Pd2CdCu3 [P4/mmm] / r²SCAN / resistivity times mean free path, ρλ (along c) 13.44 10⁻¹⁶ Ω m²
TeO3 [R-3c], at 8 GPa / r²SCAN+D4 / calculated smallest direct gap 2.345 eV